DFT results

Formula & Space group & Theory & Result \\
\hline
V$_{4}$FeRu$_{5}$ intermetallic & P4/mmm, tetragonal & r2SCAN with spin–orbit coupling & local orbital moment on Fe for spin quantisation along the c axis 0.067 μB; μ$_{orb}$ of Fe (spins ∥ a) 0.068 μB \\
TiNi4As2 & P42/mnm & r2SCAN with spin–orbit coupling & local orbital moment on Ti for spin quantisation along the c axis 0.009 μB \\
MnFe2 & I41/amd & r2SCAN with spin–orbit coupling & local orbital moment on Mn for spin quantisation along the c axis 0.006 μB; μ$_{orb}$ of Mn (spins ∥ a) 0.005 μB \\
RbFeOsO$_{6}$ (rubidium iron osmium oxide) & P312, trigonal & r2SCAN with spin–orbit coupling & Fe orbital moment for magnetization along [1 0 0.24] 0.009 μB; Os orbital moment for magnetization along [1 0 0.24] -0.003 μB; orbital moment μ$_{L}$ of Fe with magnetisation parallel to [1 0 $\bar{3}$] 0.008 μB; orbital moment μ$_{L}$ of Os with magnetisation parallel to [1 0 $\bar{3}$] 0.000 μB \\
MgFe$_{2}$Rh$_{4}$Al intermetallic & P4/mmm, tetragonal & r2SCAN with spin–orbit coupling & local orbital moment on Rh for spin quantisation along the c axis 0.035 μB; μ$_{orb}$ of Rh (spins ∥ a) 0.035 μB \\
CrPt$_{9}$Ga$_{2}$ intermetallic & P4/mmm, tetragonal & r2SCAN with spin–orbit coupling & local orbital moment on Ga for spin quantisation along the c axis 0.002 μB; orbital moment μ$_{L}$ of Cr with magnetisation parallel to [110] 0.137 μB; orbital moment μ$_{L}$ of Ga with magnetisation parallel to [110] 0.002 μB \\
FrFe(SO$_{4}$)$_{2}$ & P$\bar{3}$, trigonal & r2SCAN with spin–orbit coupling & Fe orbital moment for magnetization along [1 0.02 0.02] 0.015 μB; Fe orbital moment for magnetization along [0.47 1 0.12] 0.015 μB \\
CoIr$_{3}$ intermetallic & Cmmm, orthorhombic & r2SCAN with spin–orbit coupling & Co orbital moment for magnetization along [−0.13 1 0] 0.067 μB; Co orbital moment for magnetization along [1 0.07 0] 0.061 μB \\
Sc$_{3}$NbCo$_{4}$ intermetallic & I4/mmm, tetragonal & r2SCAN with spin–orbit coupling & local orbital moment on Nb for spin quantisation along the c axis 0.001 μB; μ$_{orb}$ of Nb (spins ∥ a) 0.004 μB \\
Ni$_{2}$MnIn intermetallic & I4/mmm, tetragonal & r2SCAN with spin–orbit coupling & local orbital moment on Mn for spin quantisation along the c axis 0.018 μB; μ$_{orb}$ of Mn (spins ∥ a) 0.017 μB \\
Hf$_{4}$Co$_{2}$IrCu intermetallic & R$\bar{3}$m, rhombohedral & r2SCAN with spin–orbit coupling & local orbital moment on Ir for spin quantisation along the c axis 0.033 μB; μ$_{orb}$ of Ir (spins ∥ a) 0.032 μB \\
VPdPt2 & P4/mmm & r2SCAN with spin–orbit coupling & local orbital moment on Pd for spin quantisation along the c axis -0.007 μB; orbital moment μ$_{L}$ of V with magnetisation parallel to [110] 0.003 μB; orbital moment μ$_{L}$ of Pd with magnetisation parallel to [110] 0.002 μB; orbital moment μ$_{L}$ of Pt with magnetisation parallel to [110] 0.065 μB \\
Sc$_{3}$FeGa$_{3}$Sn$_{2}$ intermetallic & P$\bar{6}$2m, hexagonal & r2SCAN with spin–orbit coupling & local orbital moment on Sc for spin quantisation along the c axis -0.006 μB; local orbital moment on Fe for spin quantisation along the c axis 0.041 μB; μ$_{orb}$ of Fe (spins ∥ a) 0.038 μB \\
Li2Mg3MnO6 & C2/m & r2SCAN with spin–orbit coupling & Mn orbital magnetic moment (spin quantization axis along b) -0.013 μB; Mn orbital moment for magnetization along [1 0 −0.10] -0.014 μB \\
Y$_{6}$MnTe$_{2}$ (yttrium manganese telluride) & P$\bar{6}$2m, hexagonal & r2SCAN with spin–orbit coupling & local orbital moment on Mn for spin quantisation along the c axis 0.004 μB; μ$_{orb}$ of Mn (spins ∥ a) 0.002 μB \\
CoNi9Sb2 & P4/mmm & r2SCAN with spin–orbit coupling & local orbital moment on Co for spin quantisation along the c axis 0.083 μB; μ$_{orb}$ of Co (spins ∥ a) 0.080 μB \\
V$_{2}$MnIr$_{2}$CuAl$_{2}$ & P$\bar{4}$m2, tetragonal & r2SCAN with spin–orbit coupling & local orbital moment on Mn for spin quantisation along the c axis 0.030 μB; μ$_{orb}$ of Mn (spins ∥ a) 0.022 μB \\
Ni$_{2}$PtCu$_{5}$ intermetallic & I4/mmm, tetragonal & r2SCAN with spin–orbit coupling & local orbital moment on Ni for spin quantisation along the c axis 0.028 μB \\
VNi$_{2}$Pt intermetallic & I4/mmm, tetragonal & r2SCAN with spin–orbit coupling & local orbital moment on V for spin quantisation along the c axis 0.027 μB \\
Sc$_{4}$Co$_{2}$CuGa intermetallic & R$\bar{3}$m, rhombohedral & r2SCAN with spin–orbit coupling & local orbital moment on Ga for spin quantisation along the c axis -0.002 μB; μ$_{orb}$ of Ga (spins ∥ a) -0.001 μB \\
Ti$_{2}$VFe intermetallic & P4/mmm, tetragonal & r2SCAN with spin–orbit coupling & local orbital moment on Fe for spin quantisation along the c axis 0.006 μB \\
Hf$_{3}$ZrCo$_{4}$ intermetallic & R$\bar{3}$m, rhombohedral & r2SCAN with spin–orbit coupling & local orbital moment on Zr for spin quantisation along the c axis -0.029 μB; μ$_{orb}$ of Zr (spins ∥ a) -0.034 μB \\
CoMnSe$_{4}$ (cobalt manganese selenide) & P2/m, monoclinic & r2SCAN with spin–orbit coupling & Mn orbital magnetic moment (spin quantization axis along b) 0.026 μB; Mn orbital moment for magnetization along [−0.04 0 1] 0.025 μB \\
OsCl$_{4}$ (osmium(IV) chloride) & Cmmm, orthorhombic & r2SCAN with spin–orbit coupling & local orbital moment on Os for spin quantisation along the c axis 0.131 μB; Os orbital magnetic moment (spin quantization axis along b) 0.084 μB \\